At the r2SCAN level, orthorhombic LaTiTaO$_6$ (No. 33) shows a per-atom electron population of the occupied La(5d) states of 1.1, a lanthanum 5d band centre (filled states only, valence band top at zero) of -2.64 eV, a per-atom electron population of the occupied La(4f) states of 0.2, a lanthanum 4f band centre (filled states only, valence band top at zero) of -1.58 eV, a per-atom electron population of the occupied Ti(3d) states of 1.9 and a titanium 3d band centre (filled states only, valence band top at zero) of -2.87 eV.
According to r2SCAN, Cu5As2 (Ibam) has a per-atom electron population of the occupied Cu(3d) states of 9.7, a band center ε_3d − E$_F$ of occupied Cu states of -3.37 eV, a per-atom electron population of the occupied As(4s) states of 1.7, a band center ε_4s − E$_F$ of occupied As states of -11.83 eV, a per-atom electron population of the occupied As(4p) states of 4.2 and a band center ε_4p − E$_F$ of occupied As states of -4.55 eV.
At the r2SCAN level, orthorhombic Ti$_{12}$NiGa$_3$ (No. 47) shows a per-atom electron population of the occupied Ga(4p) states of 2.8 and a band center ε_4p − E$_F$ of occupied Ga states of -2.51 eV.
According to r2SCAN, tetragonal Ca$_2$Ni$_4$RhAs$_3$ (No. 115) has a per-atom electron population of the occupied Ni(3d) states of 8.9, a band center ε_3d − E$_F$ of occupied Ni states of -2.11 eV, a per-atom electron population of the occupied Rh(4d) states of 8.5, a band center ε_4d − E$_F$ of occupied Rh states of -2.58 eV, a per-atom electron population of the occupied As(4s) states of 1.7 and a band center ε_4s − E$_F$ of occupied As states of -12.02 eV.
At the r2SCAN+rVV10 level, monoclinic Ag$_2$CdSnTe$_3$S (No. 8) shows a per-atom electron population of the occupied Ag(4d) states of 9.9, a silver 4d band centre (filled states only, valence band top at zero) of -3.87 eV, a per-atom electron population of the occupied Cd(4d) states of 10, a cadmium 4d band centre (filled states only, valence band top at zero) of -8.83 eV, a per-atom electron population of the occupied Sn(5s) states of 1.4 and a tin 5s band centre (filled states only, valence band top at zero) of -8.38 eV.
At the r2SCAN+rVV10 level, orthorhombic La$_4$SnTe$_2$S (No. 74) shows a per-atom electron population of the occupied La(5d) states of 2.1, a band center ε_5d − E$_F$ of occupied La states of -2.75 eV, a per-atom electron population of the occupied La(4f) states of 0.2, a band center ε_4f − E$_F$ of occupied La states of -1.97 eV, a per-atom electron population of the occupied Sn(5s) states of 1.3 and a band center ε_5s − E$_F$ of occupied Sn states of -6.99 eV.
At the r2SCAN+rVV10 level, triclinic C$_{14}$H$_{10}$N$_4$ (No. 2) shows a per-atom electron population of the occupied C(2p) states of 2.8, a carbon 2p band centre (filled states only, valence band top at zero) of -4.99 eV, a per-atom electron population of the occupied H(1s) states of 0.7, a hydrogen 1s band centre (filled states only, valence band top at zero) of -6.05 eV, a per-atom electron population of the occupied N(2p) states of 3.3 and a nitrogen 2p band centre (filled states only, valence band top at zero) of -3.75 eV.
At the r2SCAN+U level, CaFeF5 (C2/c) shows a per-atom electron population of the occupied Fe(3d) states of 5.5, an iron 3d band centre (filled states only, valence band top at zero) of -5.16 eV, a per-atom electron population of the occupied F(2p) states of 5.7 and a fluorine 2p band centre (filled states only, valence band top at zero) of -2.20 eV.
According to r2SCAN, tetragonal Au$_7$GeBi$_2$ (No. 115) has a per-atom electron population of the occupied Au(5d) states of 9.7, a band center ε_5d − E$_F$ of occupied Au states of -4.50 eV, a per-atom electron population of the occupied Ge(4s) states of 1.8, a band center ε_4s − E$_F$ of occupied Ge states of -8.27 eV, a per-atom electron population of the occupied Ge(4p) states of 2.8 and a band center ε_4p − E$_F$ of occupied Ge states of -3.93 eV.
At the r2SCAN level, orthorhombic BaNi$_5$Si$_3$ (No. 63) shows a per-atom electron population of the occupied Ba(5p) states of 5.9, a band center ε_5p − E$_F$ of occupied Ba states of -12.97 eV, a per-atom electron population of the occupied Ni(3d) states of 8.9, a band center ε_3d − E$_F$ of occupied Ni states of -2.18 eV, a per-atom electron population of the occupied Si(3p) states of 3.2 and a band center ε_3p − E$_F$ of occupied Si states of -3.67 eV.
According to r2SCAN, tetragonal Ho$_2$Be$_2$GeO$_7$ (No. 113) has a per-atom electron population of the occupied O(2p) states of 5.0 and an oxygen 2p band centre (filled states only, valence band top at zero) of -2.11 eV.
According to r2SCAN, YSc2In (I-4m2) has a per-atom electron population of the occupied Y(4d) states of 2.3, a band center ε_4d − E$_F$ of occupied Y states of -1.23 eV, a per-atom electron population of the occupied Sc(3d) states of 1.8, a band center ε_3d − E$_F$ of occupied Sc states of -0.90 eV, a per-atom electron population of the occupied In(5s) states of 1.2 and a band center ε_5s − E$_F$ of occupied In states of -5.75 eV.
According to r2SCAN+U, Co3Mn3Sn2O16 (Cm) has a per-atom electron population of the occupied Sn(5p) states of 0.8, a tin 5p band centre (filled states only, valence band top at zero) of -4.21 eV, a per-atom electron population of the occupied O(2p) states of 4.9 and an oxygen 2p band centre (filled states only, valence band top at zero) of -2.70 eV.
At the r2SCAN level, tetragonal BaSr$_4$Nb$_5$O$_{15}$ (No. 123) shows a per-atom electron population of the occupied Ba(5p) states of 5.9, a band center ε_5p − E$_F$ of occupied Ba states of -14.27 eV, a per-atom electron population of the occupied Nb(4d) states of 3.0, a band center ε_4d − E$_F$ of occupied Nb states of -5.50 eV, a per-atom electron population of the occupied O(2p) states of 5.0 and a band center ε_2p − E$_F$ of occupied O states of -6.08 eV.
According to r2SCAN+U, triclinic ZnMn$_2$GaO$_6$ (No. 1) has a per-atom electron population of the occupied Zn(3d) states of 9.9, a zinc 3d band centre (filled states only, valence band top at zero) of -5.31 eV, a per-atom electron population of the occupied Mn(3d) states of 4.8, a manganese 3d band centre (filled states only, valence band top at zero) of -4.52 eV, a per-atom electron population of the occupied Ga(4s) states of 0.5 and a gallium 4s band centre (filled states only, valence band top at zero) of -6.76 eV.
At the r2SCAN level, hexagonal Ca$_2$MgIr$_3$ (No. 194) shows a per-atom electron population of the occupied Ir(5d) states of 8.4 and a band center ε_5d − E$_F$ of occupied Ir states of -2.49 eV.